Calculated properties

* CaSc2Zr10C8O8 (space group R-3m): r²SCAN bulk modulus 113 GPa
* CsSc25Hf5Se32S16 (space group P2/m, No. 10): r²SCAN+rVV10 bulk modulus 24 GPa
* WFe2Be3 (space group P6/mmm): PBEsol bulk modulus 226 GPa
* MgAl3SnN5 (space group I-4, No. 82): r²SCAN bulk modulus 175 GPa
* Zr3N4 (space group Cmcm, No. 63): r²SCAN bulk modulus 234 GPa [measured: Zr3N4 (cubic (c-Zr3N4), I-43d): bulk modulus = 219 GPa]
* Hf3Au4Sn4 (space group Pmn21): r²SCAN bulk modulus 92 GPa
* B3P (space group Pa-3, No. 205): r²SCAN bulk modulus 150 GPa
* CuZnP (space group F-43m, No. 216): PBEsol bulk modulus 111 GPa
* Zr5Tc4 (space group I-43m, No. 217): r²SCAN bulk modulus 166 GPa
* NaBa8Cu3(AsO4)7(SO4) (space group P1, No. 1): r²SCAN+U bulk modulus 55 GPa
* Cs3RbPtTe (space group Pmc2_1, No. 26): r²SCAN+rVV10 bulk modulus 14 GPa
* AcThO2N (space group P-3m1, No. 164): r²SCAN+rVV10 bulk modulus 130 GPa
* MgAs2O6 (space group P4_2/mnm, No. 136): r²SCAN bulk modulus 208 GPa
* CrB-type VB: r²SCAN bulk modulus 288 GPa
* Al4SiO8 (space group P2_1/c, No. 14): r²SCAN bulk modulus 261 GPa [measured: Al4SiO8 (mullite, Pbam): bulk modulus = 166.5 GPa (single crystal, 298 K, derived from single-crystal elastic constants, resonant ultrasound spectroscopy)]
* pyrite-type PtP2 (space group Pa-3): r²SCAN bulk modulus 191 GPa
* Be2BPN4 (space group I-4): PBEsol bulk modulus 267 GPa
* Y7Cu16TiO32 (space group P1, No. 1): r²SCAN+U bulk modulus 175 GPa
* CaNi4Sb2 (space group I4/mcm): r²SCAN bulk modulus 125 GPa
* BaHfF6 (space group R-3, No. 148): r²SCAN bulk modulus 42 GPa
* K2Ba2Te3 (space group P2_13, No. 198): r²SCAN+rVV10 bulk modulus 26 GPa
* CaSbAsO6 (space group P312, No. 149): r²SCAN+rVV10 bulk modulus 125 GPa
* GaGeH3CO3 (space group R-3, No. 148): r²SCAN+D4 bulk modulus 32 GPa
* BaAgIn4 (space group Cmcm, No. 63): r²SCAN bulk modulus 44 GPa
* V4Au2C3 (space group P-3m1): r²SCAN bulk modulus 225 GPa
* Mg4TeSe3 (space group Pm-3m): r²SCAN+rVV10 bulk modulus 63 GPa
* Sc3W2Si4 (space group P4_12_12, No. 92): r²SCAN bulk modulus 159 GPa
* Zn(OH)Cl (space group Pbca): r²SCAN bulk modulus 44 GPa
* HfZrSi (space group P4/mbm, No. 127): r²SCAN bulk modulus 139 GPa
* Cd (space group P63/mmc): r²SCAN+rVV10 bulk modulus 56 GPa [measured: Cd (hexagonal close-packed, P63/mmc): bulk modulus = 46.74 GPa]
* KRh6Ga4Te2 (space group P4/mmm, No. 123): r²SCAN+rVV10 bulk modulus 75 GPa
* Cs2HgBe11NiHf12Te12 (space group P1, No. 1): r²SCAN+rVV10 bulk modulus 39 GPa